First-principles data

At the PBEsol level, monoclinic Gd2SCl4 (C2/c) shows a lattice parameter a of 14.88 angstrom, a lattice parameter b of 6.293 angstrom and a c-axis length of 6.900 angstrom. According to r2SCAN, a Hf dopant on a Nb site in tetragonal Nb2Ge (I4/mcm) (on 1 of 16 sublattice sites) has a lattice parameter a of 6.216 angstrom, a c-axis length of 5.324 angstrom, a mean dopant–neighbour distance over the 15 closest atoms of 3.100 angstrom and a relative change in volume per atom of 0.675 %.